DFT results

r2SCAN run on Mo2Rh9Zn in P4/mmm finished: bandwidth of hyperbolic dispersion = 0.00 eV, interband ε2 averaged over 800–2500 nm = 72